## Hg₃CdSn₄S₈ in P3̄m1
PET-OMat-S (machine-learned potential) results
volume: 28.7 A^3/atom

## Ta2VSi2 in P4/mbm
GGA-PBEsol results
volume: 14.7 A^3/atom

## Pt₄Se₃S in P1̄
GGA-PBEsol results
volume: 18.8 A^3/atom

## Au₄Ca₃Ge₂ in C2/m
PET-OMAD-S (machine-learned potential) results
volume: 21.3 A^3/atom